Calculated properties

Compound & Symmetry & System & Theory & Result \\
\hline
Ba4InTaO8 & No. 65 & holes & r²SCAN + spin-orbit coupling & absolute Seebeck coefficient S(T = 900 K) at doping level N = 1e+18 cm⁻³ 860 μV/K; absolute Seebeck coefficient S(T = 900 K) at doping level N = 1e+19 cm⁻³ 662 μV/K; absolute Seebeck coefficient S(T = 900 K) at doping level N = 1e+20 cm⁻³ 464 μV/K; absolute Seebeck coefficient S(T = 900 K) at doping level N = 1e+21 cm⁻³ 270 μV/K \\
BaAsSe2 & No. 5 & - & r²SCAN and r²SCAN+rVV10 & highest polar longitudinal optical phonon frequency 265 cm^-1 \\
La3MnFeS7 & No. 173 & - & r²SCAN and HSE06 & highest polar longitudinal optical phonon frequency 394 cm^-1 \\
CuGaGeTe4 & I-4 & - & r²SCAN+rVV10 & copper phonon band centre 126 cm^-1; gallium phonon band centre 161 cm^-1; germanium phonon band centre 178 cm^-1; tellurium phonon band centre 108 cm^-1 \\